Computed values

ordered Ta₀.₇₅Nb₀.₂₅NO (Cm, #8), +3% biaxial strain in the (001) plane by r2SCAN -> average electron effective mass 1.17 m0